DFT results

With r2SCAN with semicore states, we obtain for a Zn atom (bonded to 4 O at 1.89 to 2.04 Å) in a-InZnO (In:Zn = 1:5) (quenched, defect-free, sample ID 2) (remark: such values missed their lab check; a learned potential made the glass) a ⁶⁷Zn C_Q of -20.8 MHz. With LAK on r2SCAN geometries, we obtain for an O atom (bonded to 1 In and 3 Zn; 3.72 Å from the defect) at interstitial H (charge +1; as a hydroxyl; nearest metals Zn at 2.3 Å, Zn at 2.4 Å, Zn at 2.4 Å, In at 2.5 Å and Ga at 3.0 Å) in non-crystalline In–Ga–Zn oxide with [In]:[Ga]:[Zn] = 4:2:3 (remark: such values missed their lab check; a learned potential made the glass) a ¹⁷O C_Q of -3.18 MHz.